| crystal | case | method | remark | result |
|---|---|---|---|---|
| methyl-functionalized amorphous SiO2 (model of SiOCH) with 2.8 Si-CH3/nm² and 1.4 OH/nm² | (cyclopentadienyl)tris(dimethylamido)hafnium adsorbed, 1.45 nm² surface unit cell, gas-phase pressure of 10 Pa | transition-state theory on r²SCAN+rVV10 | not checked against measurements; one patch of a glass that a learned potential made; the slab may have a lower form | log10 of the equilibrium site occupancy (fraction of sites) by the intact molecule at 250 °C, neglecting reactions -6.7 |
| bare Ru(0001) | (cyclopentadienyl)trimethoxohafnium adsorbed on a full inhibitor layer of aniline (bound by aniline → C6H6N* + ½ H2; 1.9 per nm²), 1.57 nm² cell, gas at 10 Pa | transition-state theory on optB88-vdW//r²SCAN+rVV10 | not checked against measurements; with estimated vibrations | log10 of the equilibrium site occupancy (fraction of sites) by the intact molecule at 250 °C, neglecting reactions -8.0 |
| clean W(110) | MoCl5 adsorbed on a full inhibitor layer of 2,2,6,6-tetramethyl-3,5-heptanedione (enol) (bound by Hthd → C11H19O2* + ½ H2; 1.3 per nm²), 1.48 nm² surface unit cell, gas-phase pressure of 10 Pa | transition-state theory on rev-vdW-DF2//r²SCAN+rVV10 | not checked against measurements; with estimated vibrations | log10 of the equilibrium site occupancy (fraction of sites) by the intact molecule at 400 °C, neglecting reactions 0.0 |
| amorphous Si3N4 with 4.3 NH2 and 4.3 NH per nm² | (cyclopentadienyl)trimethoxohafnium adsorbed on a full inhibitor layer of acetic acid (bound by AcOH + NH2* → C2H3O2* + NH3; 4.3 per nm²), less one molecule per cell,, 1.16 nm² cell, gas at 10 Pa | transition-state theory on optB88-vdW//r²SCAN+rVV10 | not checked against measurements; one patch of a glass that a learned potential made; the slab has a lower form; with estimated vibrations | log10 of the equilibrium site occupancy (fraction of sites) by the intact molecule at 250 °C, neglecting reactions -3.4 |